Computed values

Ba3VO6 (space group Cmc21, No. 36), cesium on the barium site (7-fold site), Cs doping level: 16.7% / GGA-PBEsol (remark: doubtful: the cells may differ in a second way, such as a distortion that only some of them made, so their differences needn't come from the stated change) / net spin moment of the cell 1 μB
Mg2VNi9 (space group P4/mmm), Ta substituting for V, 1 in 4 / r2SCAN meta-GGA / net spin moment of the cell 9.192 μB / largest spin moment on one atom 0.568 μB
Al6C3N2 (space group R-3m, No. 166), platinum on the aluminum site (next to 1 C and 3 N), 1/24 substitution / GGA-PBEsol (remark: doubtful: the moment doesn't fit the electron count, so bands are partly filled on this k-mesh) / net spin moment of the cell 0.875 μB / largest spin moment on one atom 0.232 μB
stannite Cu2ZnSnSe4, rhodium on the copper site, Rh doping level: 25% / Hartree-Fock / net spin moment of the cell 2 μB / largest spin moment on one atom 1.720 μB
K3ReH6 (space group Fm-3m), Rb substituting for K (6-fold site), 1 in 12 / BLYP / net spin moment of the cell 8 μB / largest spin moment on one atom 1.772 μB
CaV2O5 (space group P21/m, No. 11), hydrogen on the oxygen site (next to 3 V), 1/20 substitution / GGA-PBEsol (remark: doubtful: the cell isn't fully relaxed) / net spin moment of the cell 0.999 μB / largest spin moment on one atom 0.890 μB
TaCl4 (space group C2/m, No. 12), neutral missing chlorine atom (site 2 of 3), supercell size: 40 atoms / r2SCAN+D3(BJ) / net spin moment of the cell 1 μB / largest spin moment on one atom 0.123 μB
ZnO (space group R3m), neutral Zn vacancy (site 3 of 3), 24-atom cell / GGA-PBEsol (remark: doubtful: the moment doesn't fit the electron count, so bands are partly filled on this k-mesh) / net spin moment of the cell 1.773 μB / largest spin moment on one atom 0.310 μB